Calculated properties

gaseous IrCl3 (name: iridium trichloride) was studied in ωB97M-V//ωB97X-D3(BJ), where its ground-state spin multiplicity equals 3.
Within transition-state theory on HSE06-D3(BJ)//r²SCAN+rVV10, the reaction [C4H10O3P]H* + HfCl4 → [C4H10O3P]HfCl3* + HCl at a full inhibitor layer of butylphosphonic acid (bound by BuPO3H2 + OH* → PC4H10O3* + H2O; 4.5 per nm²), less one molecule per cell, on hydroxylated (-111) surface of monoclinic ZrO2, with 4.5 bridging OH groups per nm² (1.33 nm² slab cell, gas phase at 10 Pa) (remark: not checked against measurements; a chelated product may be lower; an unconfirmed saddle; the reference layer relaxed to a lower form; with estimated vibrations) is found to have a log10 of the net rate per site in s⁻¹, ignoring competing reactions (150 °C) of 0.8, a log10 of the net rate per site in s⁻¹, ignoring competing reactions (250 °C) of 0.6 and a log10 of the net rate per site in s⁻¹, ignoring competing reactions (350 °C) of 0.5.
Within r²SCAN+rVV10//rev-vdW-DF2, the decomposition of surface-bound CC(O)CCO to 2 surface-bound CCO fragments on the Mo(321) facet (remark: not checked against measurements) is found to have a reaction energy (each species adsorbed separately) of -0.42 eV.
Within CCSD(T)//ωB97X-D3(BJ), the gas-phase dissociative ionization e⁻ + InH(NMe3) → InH⁺ + NMe3 + 2 e⁻ (remark: not checked against measurements) is found to have a thermochemical threshold energy at 0 K of 8.59 eV.
Cl-atom loss on electron ionization of gaseous GeCl3I (products: GeCl2I⁺ + Cl + 2 e⁻) was studied in PBE0-D3(BJ)//ωB97X-D3(BJ) (remark: not checked against measurements), where its thermochemical threshold energy at 0 K equals 11.78 eV.
An O atom (bonded to 4 In at 2.16 to 2.21 Å) in low-density amorphous structure of InGaZnO4 at 5.53 grams per cubic centimetre (defect-free, melt-quenched sample 4) was studied in HSE06 on r²SCAN geometries (remark: such values missed their lab check; a learned potential made the glass), where its quadrupole coupling C_Q of ¹⁷O equals 2.71 MHz.
Within PBE0-D3(BJ)//ωB97X-D3(BJ), the TaHCl + Cl channel of gas-phase TaHCl2 dissociation (remark: not checked against measurements; a ground state's spin is unsure) is found to have a bond dissociation energy at 0 K of 5.23 eV.
Y3Cu4Sn4 (Immm) (r2SCAN structure, axes a < b < c) was studied in r²SCAN + spin-orbit coupling, where its product ρλ of resistivity and mean free path (constant mean free path, along a) equals 24.3 ×10⁻¹⁶ Ω m², its product ρλ of resistivity and mean free path (constant mean free path, along b) equals 35.8 ×10⁻¹⁶ Ω m², its product ρλ of resistivity and mean free path (constant mean free path, along c) equals 50.5 ×10⁻¹⁶ Ω m² and its product ρλ of resistivity and mean free path (constant mean free path, from the conductivity's mean over directions) equals 33.8 ×10⁻¹⁶ Ω m².
Within r²SCAN-D4//ωB97X-D3(BJ), the dissociative (e,2e) reaction of gas-phase ZrI yielding Zr⁺ and atomic I (remark: not checked against measurements; includes a large, rough spin-orbit shift; a ground state's spin is unsure; an atom's spin-orbit lowering may be too small) is found to have a thermochemical threshold energy at 0 K of 10.02 eV.
CH2C(CH2)NH adsorbed on Ni/Si-terminated NiSi(010) (axes b < a < c) was studied in rev-vdW-DF2, where its N-H bond length within the adsorbate equals 1.03 Å.
the reaction SiH2Cl2* → SiHCl2* + H* on Co/Si-terminated CoSi(100) precovered with 20.5 Co per nm² (1.17 nm² cell) was studied in RPBE//rev-vdW-DF2 (remark: it may split as it lands; the saddle is mainly another motion than the bond's breaking; further bonds break past the saddle; the reactant is unbound in this method, so this means little), where its activation barrier from the adsorbed reactant equals 0.05 eV.
SiHCH2CHCH2_ads → SiCH2CHCH2_ads + H_ads on silicon-terminated NiSi2(111) was studied in optB88-vdW//rev-vdW-DF2 (remark: the same calculation in rev-vdW-DF2 missed its lab check), where its activation barrier from the adsorbed reactant equals 0.77 eV.
Within r²SCAN+rVV10, the reaction Cl* + H* → HCl(g) (recombinative desorption) at the two atoms of one dimer (Si-Cl and Si-H) on otherwise clean Si(001)-(2×1) with one subsurface P atom directly below the reaction site (periodic surface cell, 2.36 nm²) (remark: not checked against measurements) is found to have a reaction energy (to the separated products) of 2.98 eV.
The reaction Ru(chd)(CO)2* + H2 → Ru(chd)(CO)2(H2) (which leaves the surface) on amorphous Si3N4 with 4.3 NH2 and 4.3 NH per nm², carrying the product of Ru(chd)(CO)3 → Ru(chd)(CO)2* + CO (simulation cell cross-section 1.16 nm²) was studied in r²SCAN+rVV10 (remark: one patch of a glass that a learned potential made; the slab has a lower form), where its Ru-H distance at the transition state (a bond that the reaction forms) equals 2.48 Å, its Ru-N distance at the transition state (a bond that the reaction breaks) equals 3.37 Å, its lower bound on the transition state's imaginary frequency equals 160 cm-1 and its zero-point correction to the transition-state energy (relative to the separated reactants) equals 0.05 eV.
Within r²SCAN+rVV10, HfCl4 adsorbed on a full inhibitor layer of butanethiol (bound by BuSH → C4H9S* + ½ H2; 6.1 per nm²) on clean cobalt (0001) surface (simulation cell cross-section 1.47 nm²) (remark: not checked against measurements) is found to have a molecular adsorption energy (negative if bound) of -0.31 eV.
A Zn atom (bonded to 4 O at 1.93 to 2.04 Å) (the higher in coupling of 2 such) in amorphous gallium-zinc oxide (1:5 Ga:Zn) (defect-free, melt-quenched sample 2) was studied in r²SCAN (remark: such values missed their lab check; a learned potential made the glass), where its quadrupole coupling C_Q of ⁶⁷Zn equals 22.6 MHz and its field-gradient asymmetry η equals 0.55.